compound, case, functional, remark, mean initial-state Ru 3d binding energy shift relative to the electrode-interior average [eV], lower end of the range of initial-state Ru 3d XPS shifts relative to the mean line within the electrode [eV], maximum Ru 3d initial-state CLS with respect to the average line position in the electrode interior [eV]
Ru(0001)/a-SiO2/Ru(0001) MIM structure with 1.1 added oxygen atoms per nm², model's 45 Ru atoms bonded to twelve Ru in the electrode in a stack, PBEsol on r²SCAN geometries, atoms' shifts narrowly missed their lab check; one small model of the interface, 0.10, -0.03, 0.20